Calculated properties

Calculations on Ho-substituted polar orthorhombic HfO₂ with Ho on 6.25% of cation sites and 1.56% of the O sites vacant to compensate it (stress-free, one Hf₃₀Ho₂O₆₃ SQS, homogeneous ferroelectric reversal, oxygen shifting across the cation planes via the Pbcm phase) with HSE06 on r²SCAN+rVV10 geometries (remark: not checked against measurements) yield a switching barrier of 192.2 meV per formula unit.
Calculations on the aqueous-phase oxidation of Zn(OH)(H₂O)₂-TeH (a model cluster for ZnTe) with Br₂ at the Zn-Te bond (multistep oxidation in 1 M etchant with 3 extra explicit solvent waters) with PBE0-D3(BJ)/SMD//B3LYP-D4 (remark: this method missed its lab check; a structure keeps a stray imaginary mode; includes the metal's uptake of water; the metal may hold too few waters) yield a Gibbs energy of the product complex relative to the separated reactants (25 °C) of -199.4 kJ/mol.
Calculations on one additional Mo atom in an amorphous SiOₓ network with x = 1.75 (q = +3, EF = Eg/2 above the VBM, average of the lowest-energy sites of all cells) with HSE06 on r²SCAN geometries (remark: not checked against measurements; the glass is a bond-switching model) yield a solution energy (against a free Mo atom) of 4.49 eV.
With rev-vdW-DF2, we obtain for hafnium–ligand bond scission Hf(N(CH₃)₂)(NH₂)* → Hf(NH₂)* + N(CH₃)₂* on Hf/N-terminated HfN(100) (remark: this method missed its lab check) an activation barrier from the adsorbed reactant of 1.74 eV.
With r²SCAN on HSE06 geometries, we obtain for Hf on Ga's site in zinc-blende GaAs (F-43m) (charge 0, spin 1/2, about D2 symmetry, nucleus: Ga with 4 As at 2.44 to 2.45 Å, 8.04 Å from the atom with the most spin, mean of 4 alike) (remark: another electronic state than HSE06's) a net spin on the atom (in its Voronoi cell) of 0.003 electrons.
With PBEsol on r²SCAN geometries, we obtain for one impact of a neutral 25 eV Ne atom on amorphous SiO2 with 1.4 free OH per nm² (incident along the normal, aimed at a point 0.1 Å from the highest Si atom, on a line that passes 1.28 Å from O at the top and 1.96 Å from H 0.1 Å above the top, slab at 0 K, at the moment of the greatest force on the projectile) (remark: not checked against measurements; one trajectory, not a mean; a learned potential made the glass) a potential energy (relative to the slab at rest and the projectile far away) of 12.94 eV.
Calculations on substitutionally Sb-doped MgZnO₂ (Pmc21), Sb_Zn on 3.12% of the Zn sites, 6.6×10²⁰ cm⁻³ (ordered alloy host, neutral dopants in a periodic supercell, lattice fixed at undoped r2SCAN values, Cs site, without spin-orbit coupling) with LAK on r²SCAN geometries (remark: the same calculation in HSE06 missed its lab check; another form is close in energy, and other methods may prefer it) yield a rise of the absorption edge (undoped host with as many electrons in rigid bands) of 0.746 eV, an optical effective mass (undoped host with as many electrons in rigid bands) of 0.441 m_e and a unscreened plasma energy (undoped host with as many electrons in rigid bands) of 1.44 eV.
Calculations on the aqueous conversion of [Hf(C7H3NO4)(OH)2(H2O)2] (pentagonal bipyramidal, singlet, ligand bound by 2 carboxyl O and 1 ring N) to [Hf(C7H3NO4)(OH)2(H2O)3] (dodecahedral, singlet, ligand bound by 2 carboxyl O and 1 ring N) (balanced by liquid water; ligand, in any protonation state: dipicolinate) with PBE0-D3(BJ)/SMD//B3LYP-D4 with no outer waters (remark: not checked against measurements) yield a standard Gibbs energy change at 25 °C of 27.3 kJ/mol.
With r2SCAN, we obtain for diffusion of the pair of substitutional Zr and a vacancy on Al sites along the Σ3 (111)[1-10] symmetric tilt grain boundary in CsCl-type IrAl (remark: not checked against measurements) a migration barrier (along [1-10]) of 2.04 eV, a migration barrier (along [11-2]) of 2.04 eV, a migration barrier in the easiest direction minus the bulk's of -1.30 eV and a migration barrier in the easiest direction minus the bulk's, plus the segregation energy of -1.91 eV.
Calculations on hydrogen loss from adsorbed Si₂H₆ (Si₂H₆* → SiH₃SiH₂* + H*) on the Si-terminated C54-TiSi₂(111) slab carrying 10.3 preadsorbed CH₃/nm² (1.36 nm² surface supercell) with rev-vdW-DF2 (remark: this method missed its lab check on clean surfaces' barriers; the layer has a lower arrangement that the search missed; the surface itself rearranges; counts from the reactant's rearranged layer; may include a further rebuilding of the surface; the barrier may be too low, as DFT didn't follow the whole path) yield an energy of the transition state relative to the gas-phase reactant of 2.04 eV.
With r2SCAN, we obtain for vacancy-mediated Sb diffusion in zirconium(IV) carbide (Fm3̄m) (Zr-site substitutional–vacancy pair, vacancy also on the Zr site) a Bader charge of Sb (at the transition state) of 0.68 e, a magnetic moment of Sb (at the transition state) of 0 μB, a relaxation volume (at the transition state) of 12.7 Å³ and a shortest Sb-C distance (at the transition state) of 2.15 Å.
With HSE06, we obtain for a Ge dangling bond (backed by three O) with added H near the interface of GeO2 on Ge(111) (5.9 Å into the amorphous GeO2 from interface 2) (remark: one site in one model; a lower structure may be missing; not checked against measurements) a binding energy (positive if bound) relative to interstitial H 4.7 Å into the amorphous GeO2 (Fermi level at the CBM of Ge) of 1.51 eV.
Calculations on the reaction In-O + HBr → In-Br + H-O of one molecule with one In-O bond in In₂O₃ in non-crystalline form (after reaction at one 2.06 Å bond chosen for a low-lying TS, a site with 5 O neighbors on the attacked In and 3 In on the leaving O, at 119° and 122° to the bond) with r²SCAN+rVV10 (remark: a learned potential made the glass; other bonds change too; the molecule falls apart with no barrier; the attacked bond doesn't fully break) yield a Bader charge of the attacked In of 1.95 e, a Bader charge of the leaving O of -1.32 e, a Bader charge of the molecule's Br of -0.61 e and a Bader charge of the transferred H of 0.64 e.
With HISS, we obtain for Mg on Zn's site next to a vacancy of In in InGaZnO4 (P2/m) (with its cations ordered, on the In site with 6 O neighbours at a mean 2.19 Å, net spin 2 μB at charge -1 and 1 μB at charge -2) (remark: the same atoms are lower as another defect) a mass-weighted displacement ΔQ between the charge states (-1/-2) of 3.14 amu^½ Å and a largest displacement of an atom between the charge states (-1/-2) of 0.20 Å.
Calculations on the B-O bond-breaking reaction of water with the borosilicate glass model B(OH)F-OSi(OH)₃ in aqueous solution (aided by H₃PO₄) (1 M etchant, 3 more waters treated explicitly, associative channel) with ωB97M-V/C-PCM//B3LYP-D4 (remark: this method missed its lab check; rough, as its top isn't a saddle) yield a Gibbs energy barrier at 25 °C (largest rise from the reactants or any minimum reached first, even off the path) of 52.8 kJ/mol and a log10 of the Eyring rate per bond in s⁻¹ (25 °C, 1 mol/L of etchant) of 3.5.
With HSE06 ΔSCF, we obtain for a Si atom (bonded to 2 O at 1.63 to 1.64 Å and 2 Si at 2.33 Å; bonded to the added O; 0.6 Å into the Si from the interface) at a Si dangling bond (backed by two Si and one O) with added OH (charge 0; 0.4 Å into the amorphous HfO2 from the interface) in a stack of HfO₂ layer on the (001) surface of silicon (remark: atoms' shifts narrowly missed their lab check; one small model of the interface; the frozen core made Si's shifts 12% too large in test molecules) a core-level Si 2p binding-energy shift (relative to the mean line inside the Si without the defect) of 1.29 eV.
Calculations on the recoil ejection of Br from the surface of initially clean Cu(110) with 8.4 Br atoms added per nm² (single recoil event of 3.157 eV, Br knocked outward at 0° to the surface normal, starting 0.16 Å below the highest atom, 5 Br-Cu bonds to the substrate, 0.72 nm² supercell at 0 K) with r²SCAN molecular dynamics (remark: may be off, as the trajectory didn't conserve energy well) yield a greatest force pulling the Br back of 1.27 eV/Å, a rise of the Br at the greatest force of 0.76 Å, an angle of its flight from the normal (as the Br comes clear) of 4 degrees, a kinetic energy of its lateral motion (as the Br comes clear) of 0.00 eV, a kinetic energy of the slab (as the Br comes clear) of 0.21 eV and a largest displacement in the slab (as the Br comes clear) of 0.50 Å.
Calculations on the recoil ejection of Si from the surface of restructured bare β-Si₃N₄(0001) surface (1.50 nm² slab at 0 K, Si launched along the outward normal from 0.66 Å below the top atom, 3 bonds to substrate N) with HSE06 on r²SCAN geometries (remark: not checked against measurements) yield a frozen-atom removal energy (to take neutral Si far away with every atom frozen) of 13.29 eV.
Calculations on SiH₂I₂* → SiH₂I* + I* on Cl-precovered, Si-terminated tetragonal WSi₂(112) (8.0 Cl/nm²) (1.24 nm² surface supercell) with RPBE//rev-vdW-DF2 (remark: the layer has a lower arrangement that the search missed; the surface itself rearranges; counts from the reactant's rearranged layer; the top may be too high, as its layer is in a higher form than the reactant's; may include a further rebuilding of the surface; no saddle, and the path may rise further) yield an energy of the proposed path's top relative to the gas-phase reactant of 4.04 eV.
Calculations on an excess Co atom in non-crystalline ZrO₂ (EF − E_VBM = Eg/2) with HSE06 on r²SCAN geometries (remark: not checked against measurements; a learned potential made the glass) yield a most stable charge state of 2 e.
With r²SCAN-D4/SMD//B3LYP-D4, we obtain for the aqueous cleavage of the Si-N bond of SiH3-NHSiH3 (a cluster model of hydrogen-rich nitride or polysilazane) by H3PO4 (3 further explicit waters, etchant at 1 mol/L, associative path) (remark: this method missed its lab check; rough, as its top isn't a saddle; ωB97M-V's Si-N barriers are far below those from measured etch rates) a Gibbs energy barrier at 25 °C (largest rise from the reactants or any minimum reached first) of 52.7 kJ/mol and a log10 of the Eyring rate per bond in s⁻¹ (25 °C, 1 mol/L of etchant) of 3.6.
With r2SCAN, we obtain for an O atom (bonded to 4 In; 3.51 Å from the defect) at an O vacancy holding two H (charge +2; as one H on metal and a hydroxyl; the missing O was bonded to 4 In; nearest metals In at 1.9 Å, In at 2.4 Å, In at 2.5 Å, In at 2.9 Å and Zn at 3.5 Å) in amorphous ternary oxide containing indium and zinc in a mole ratio of 2 to 1 (remark: not checked against measurements; a learned potential made the glass; without the cell's charged background, about 0.2 eV higher per unit of positive charge; with the core hole its sign may differ) an initial-state O 1s binding-energy shift (relative to its element's mean in the defect-free film) of 0.47 eV and an initial-state O 1s binding-energy shift (relative to the same atom without the defect) of 0.16 eV.
Calculations on the band of the Ni-O stretch of O bonded to Mo and Ni (2 modes per cell) at the reacting site after the step MoO2Cl2 → MoO2Cl* + Cl* on bare Ni(111) (0.8 nm² cell) with PBEsol (remark: not checked against measurements; the product may have lower forms) yield an infrared intensity (per cell, field normal to the surface) of 0.6 km/mol.
Calculations on Cu_Si in 4H-carborundum (4H polytype, charge -3, on the Si site with 4 C at 1.89 to 1.90 Å, atom: Si with 4 C at 1.80 to 1.91 Å, 3.0 Å from the defect) with r²SCAN ΔSCF (remark: such values missed their lab check; the frozen core may make Si's shifts 10 to 20% too large) yield a core-level Si 2p binding-energy shift (relative to the same site in the perfect crystal) of -1.46 eV, a core-level Si 2p binding-energy shift (relative to the mean over Si's sites in the perfect crystal) of -1.44 eV, an initial-state part of the Si 2p shift (relative to the same site in the perfect crystal) of -1.43 eV and a final-state (screening) part of the Si 2p shift (relative to the same site in the perfect crystal) of -0.03 eV.
Calculations on an O atom (bonded to 2 Ga; 3.13 Å from the defect) at an O vacancy holding one H (charge -1; as H on metal; the missing O was bonded to 3 Ga; nearest metals Ga at 1.5 Å, Ga at 1.8 Å, Ga at 2.2 Å, Ga at 3.3 Å and Ga at 3.4 Å) in am-Ga₂O₃ with r2SCAN (remark: not checked against measurements; a learned potential made the glass; metals trap two of the electrons; without the cell's charged background, about 0.2 eV higher per unit of positive charge; with the core hole its sign may differ) yield an initial-state O 1s binding-energy shift (relative to its element's mean in the defect-free film) of -0.98 eV and an initial-state O 1s binding-energy shift (relative to the same atom without the defect) of 0.10 eV.
With optB88-vdW//rev-vdW-DF2, we obtain for the reaction cyclo[C(CH2)CCCHCH(O)]* → cyclo[C(CH)CCCHCH(O)]* + H* on Ir(100) (remark: the same calculation in rev-vdW-DF2 missed its lab check) an activation barrier from the adsorbed reactant of 0.96 eV.
With LAK on r²SCAN geometries, we obtain for wurtzite CdSe (P63mc) with Br on 6.25% of the Se sites (1.1×10²¹ cm⁻³) (periodic array of neutral dopants, at the undoped r2SCAN+rVV10 lattice, no spin-orbit coupling) (remark: the same calculation in HSE06 missed its lab check) a theoretical change in the band gap on doping (between the host-like band edges) of -0.065 eV.
With DD-RSH-CAM, we obtain for Pt on Ge's site in Ge4Se3S (P-1) (an ordered alloy, on the 2i site with 1 S + 2 Se neighbours at a mean 2.53 Å) a distance from the Pt atom to its nearest neighbour, S (charge +1) of 2.49 Å, a displacement of the Pt atom from the lattice site (charge +1) of 0.91 Å, a distance from the Pt atom to its nearest neighbour, S (charge 0) of 2.40 Å, a displacement of the Pt atom from the lattice site (charge 0) of 1.36 Å, a distance from the Pt atom to its nearest neighbour, Se (charge -1) of 2.48 Å and a displacement of the Pt atom from the lattice site (charge -1) of 0.94 Å.
Calculations on one V atom on free-standing monolayer 1T-PtS2 with two S vacancies, one in each face and as close as they can be with RPBE on r²SCAN+rVV10 geometries (remark: not checked against measurements; may not be converged; the empty opening is metastable; a lower state that displaces an atom of the sheet isn't counted) yield a barrier to pass through the sheet from its deepest site of 0.57 eV.
With HSE06 ΔSCF on r²SCAN geometries, we obtain for the Cl_O–Hf_Zr pair in m-zirconium(IV) oxide (charge +1, on the O site with 3 Zr at 2.05 to 2.16 Å, atom: O with 1 Hf at 2.03 Å and 3 Zr at 2.16 to 2.29 Å, 2.0 Å from the defect) (remark: such values missed their lab check) a core-level O 1s binding-energy shift (relative to the same site in the perfect crystal) of 0.62 eV and a core-level O 1s binding-energy shift (relative to the mean over O's sites in the perfect crystal) of 0.87 eV.
With PBEsol on HSE06 geometries, we obtain for Ni_Ti in anatase titanium(IV) oxide (I4₁/amd) (charge +2, spin 1, about C2 symmetry, nucleus: Ti with 6 O at 1.87 to 2.37 Å, 2.37 Å from the atom with the most spin, mean of 2 alike) (remark: a lower, rearranged state exists) a net spin on the atom (in its Voronoi cell) of -0.008 electrons.
Calculations on the etch step SF4(g) → F (on 1 Mg) + SF3 (on 2 Mg and 1 O), with the surface's Mg-O parted (SF4 breaking its S-F bond) on MgO(100) (clean surface) (1.41 nm² supercell) with rev-vdW-DF2//r²SCAN+rVV10 (remark: not checked against measurements; the adsorbed state is a chemically bound adduct; the path starts from an adduct) yield an adsorption energy before reaction (negative if bound) of -1.29 eV.